DFT results

Q: What does ωB97M-V//ωB97X-D3(BJ) give for TaFCl₃⁻ formation by electron attachment to gas-phase TaFCl₄ with loss of a neutral chlorine atom (remark: not checked against measurements; far from the other functionals; spin-contaminated)?
A: The thermodynamic threshold (T = 0 K) is 1.76 eV.

Task: estimate the CCSD(T)//ωB97X-D3(BJ) result for the gas-phase DEA channel AsH₂(CF₃) + e⁻ → AsH₂ + CF₃⁻ (remark: not checked against measurements).
Answer: thermodynamic threshold (T = 0 K) 0.93 eV

Task: estimate the ωB97M-V//ωB97X-D3(BJ) result for the gas-phase dipolar dissociation e⁻ + Cr(CO)₃ → Cr(CO)₂⁻ + CO⁺ + e⁻ (remark: not checked against measurements; a ground state's spin is unsure; spin-contaminated).
Answer: thermodynamic threshold (T = 0 K) 14.56 eV

Q: What does PBE0-D3(BJ)//ωB97X-D3(BJ) give for electron ionization of gaseous ZrO(OH)₂ with neutral loss of ZrO(OH) to leave OH⁺ and 2 free electrons (remark: not checked against measurements)?
A: The thermodynamic threshold (T = 0 K) is 18.04 eV.

Q: What does PBE0-D3(BJ)//ωB97X-D3(BJ) give for the gas-phase dissociative electron attachment e⁻ + SiF(NMe2)2 → Si(NMe2)2 + F⁻ (remark: not checked against measurements)?
A: The thermodynamic threshold (T = 0 K) is 1.45 eV.

Q: What does PBE0-D3(BJ)//ωB97X-D3(BJ) give for ClO₂⁻ formation by electron attachment to gas-phase ClO₂F with loss of a neutral fluorine atom (remark: not checked against measurements)?
A: The thermodynamic threshold (T = 0 K) is 0.12 eV.

Q: What does ωB97M-V//ωB97X-D3(BJ) give for the Si(SiH₃)F⁺ + F + 2e⁻ channel in electron ionization of gaseous Si(SiH₃)F₂ (remark: not checked against measurements)?
A: The thermodynamic threshold (T = 0 K) is 13.46 eV.

Task: estimate the CCSD(T)//ωB97X-D3(BJ) result for the gas-phase ion-pair formation e⁻ + n-C6H14 → CH3CHCH2CH2CH2CH3⁺ + H⁻ + e⁻ (parent molecule: hexane) (remark: not checked against measurements).
Answer: thermodynamic threshold (T = 0 K) 10.49 eV